Simulation summary

1. Pd2Ni3 (001) in Immm, 19.9 Å slab: DFT-PBEsol density of states within about 0.2 eV of the Fermi level 1.658 states/eV per atom, spin polarisation near the Fermi level -78.12 %, largest spin moment on one atom 0.826 μB
2. In2SSe in Cm: PET-MAD-S 1.6+D3(BJ) (machine-learned potential) highest zone-centre vibration of the computed cell 296.8 cm⁻¹
3. Ti5C2N3 in I4/mmm: GFN1-xTB (tight binding) elastic constant C44 124.8 GPa
4. GaAlB2N4 in Cm, (010) surface, 7.1 Å film: DFT-PBEsol surface energy 1.39 J/m²
5. BaPtSi, film with its surfaces parallel to the (001) planes, around 10 Å in thickness, indices relative to the ordered structure's axes, outermost Pt exchanged for Ag: DFT-PBE density of states within about 0.2 eV of the Fermi level 0.463 states/eV per atom
6. monoclinic GaAlO3 in C2/m, (001) surface, 22.0 Å film: DFT (LDA) ionization energy 7.11 eV
7. Zr6CO in P312: SCAN (remark: doubtful: it includes the strain energy of another functional's geometry) energy of mixing from Zr3O and Zr3C in the P6322 structure -29.04 meV/atom
8. WC-type MoC: DFT-PBEsol density of states within about 0.2 eV of the Fermi level 0.218 states/eV per atom, mean Fermi velocity 5.552 10⁵ m/s
9. NaLiTa2O4 in P-3m1, neutral Na-on-Li antisite, under -0.8% of biaxial strain in the (0001) plane, 32-atom cell: HSE06@PBE calculated widest gap near the Fermi level 2.507 eV, calculated gap between filled and empty levels 2.507 eV
10. Si7CGe6 in P1, neutral Si vacancy (site 5 of 7), 28-atom cell: DFT (LDA) density of states within about 0.4 eV of the Fermi level 0.178 states/eV per atom
11. Y2ScAlN4 in R-3m, substitutional carbon impurity at the nitrogen site (CN) (next to 3 Al and 3 Y), 1 out of 16: DFT-r2SCAN (remark: doubtful: it includes the strain energy of another functional's geometry) substitution energy 3.60 eV
12. Ge2SSe in P21/m, 2D form, 1 ML: rev-vdW-DF2 cleavage energy 0.50 J/m²